rhombohedral MgCd₄S₅ (magnesium cadmium sulfide) in R3m | HSE06 | cell volume per atom 24.9 A^3/atom